Compound & Space group & measured & Functional & Shear modulus [GPa] & Young's modulus [GPa] \\
\hline
rock salt LiF & - & shear modulus = 48.46 GPa (rock salt, 297 K, adiabatic, Hill average from single-crystal constants, resonance), Young's modulus = 91 GPa & r²SCAN & 58 & 139 \\
OsRh$_{2}$Pt & I4/mmm & - & r²SCAN & 186 & 467 \\
Zr$_{16}$C$_{8}$Te$_{7}$I & P-6m2 & - & r²SCAN & 90 & 221 \\
BiBO$_{3}$ & P2$_{1}$3 & - & r²SCAN & 3 & 3 \\
Mg$_{4}$CrZn$_{5}$Sn$_{6}$As$_{16}$ & P-4 & - & r2SCAN+rVV10 & 17 & 47 \\
CsHf$_{6}$O$_{2}$N$_{7}$ & C2/m & - & r2SCAN+rVV10 & 37 & 97 \\
V$_{2}$MoO$_{7}$ & P-1 & - & r2SCAN+U & 65 & 172 \\
Gd$_{2}$Pd$_{2}$O$_{7}$ pyrochlore & - & - & r²SCAN & 95 & 246 \\
CaO$_{2}$ & I4/mcm & - & r2SCAN+rVV10 & 67 & 170 \\
PdPt$_{3}$Hg$_{4}$ & P4/mmm & - & GGA-PBEsol & 44 & 122 \\
SrLaY2NiBi3S & R3m & - & r2SCAN+rVV10 & 35 & 88 \\
InZr$_{2}$N$_{3}$ & R-3m & - & r²SCAN & 81 & 208 \\
MnVO4 & C2/c & - & r2SCAN+U & 50 & 122 \\
Be$_{3}$TaN$_{3}$ & P6$_{3}$/mmc & - & r²SCAN & 222 & 521 \\
Sc$_{2}$Nb$_{2}$C$_{3}$ & R-3m & - & r²SCAN & 97 & 242 \\
Sr$_{9}$B$_{8}$O$_{7}$N$_{12}$ & Pm & - & r2SCAN+rVV10 & 36 & 92 \\
NaCa$_{3}$SiS$_{3}$ & Pban & - & r²SCAN & 32 & 78 \\
LiBa2OsO6 & Fm-3m & - & r2SCAN+U & 43 & 111 \\
Bi$_{2}$O$_{2}$(SO$_{4}$) & C2/c & - & r²SCAN & 40 & 106 \\
Sr4Al5SiAsO12 & I-4 & - & r²SCAN & 38 & 99 \\
Be$_{3}$GeTe$_{5}$ & P1 & - & r2SCAN+rVV10 & 31 & 75 \\
CuMgZnAlSe$_{4}$ & I-4 & - & r²SCAN & 26 & 69 \\
GeSi$_{6}$C$_{7}$ & P6$_{3}$ & - & r²SCAN & 195 & 453 \\
CsSc$_{5}$Hf$_{2}$Te$_{12}$ & P-3 & - & r2SCAN+rVV10 & 14 & 35 \\